First-principles data

AuCrO2 (space group C2/m), neutral Cr vacancy, 32-atom cell
functional: PBEsol+U
remark: doubtful: the moment doesn't fit the electron count, so bands are partly filled on this k-mesh
net spin moment of the cell: 1.551 μB
largest spin moment on one atom: 2.964 μB

CuPt-ordered In0.5Ga0.5Sb, neutral antisite Ga on the Sb sublattice (next to 1 Ga and 3 In), 28-atom supercell
functional: PBE
remark: doubtful
net spin moment of the cell: 0.230 μB
largest spin moment on one atom: 0.019 μB

AsPN2F4 (space group Cm, monoclinic), C replacing N (site 1 of 2), 1 out of 6
functional: PBE+D3(BJ)
net spin moment of the cell: 1 μB
largest spin moment on one atom: 0.381 μB

α-Si3N4, neutral N-site vacancy (site 4 of 4), 28-atom supercell
functional: PBE
net spin moment of the cell: 1 μB
largest spin moment on one atom: 0.113 μB

PbSnSe2 (space group R-3m, rhombohedral), In replacing Pb, 1 out of 7
functional: PBE
remark: doubtful
net spin moment of the cell: 0.197 μB
largest spin moment on one atom: 0.034 μB

TiSiO4 (space group C2), Nb substituting for Ti, 1 in 6
functional: PBEsol
net spin moment of the cell: 1 μB

LaYP2O8 (space group I-4m2, tetragonal), Ge replacing P (site 1 of 2), dopant: Ge, 25%
functional: LDA
net spin moment of the cell: 0.992 μB
largest spin moment on one atom: 0.138 μB

HfSi5N8 (space group I-4), neutral N vacancy (next to 2 Si), 28-atom cell
functional: TPSS
net spin moment of the cell: 1 μB
largest spin moment on one atom: 0.163 μB